PBEsol ΔSCF on r2SCAN+rVV10 geometries run on β-Si3N4(0001) with 6.0 NH2 and 6.0 NH per nm², N atom (in Cl2H2NZr; bonded to 2 H and Zr) of the adsorbed product of the step N-ZrCl3* + NH3 → N-ZrCl2(NH2)* + HCl (earlier: ZrCl4 binds at N-H and loses Cl as HCl), coverage 0.67 per nm² (remark: its lab check passed, but had no case like this; the product may have lower forms) finished: N 1s core-level binding energy (CLBE, from the surface's pre-adsorption vacuum level, aligned to one measured peak) = 400.96 eV, XPS chemical shift of N 1s from the substrate component = 0.41 eV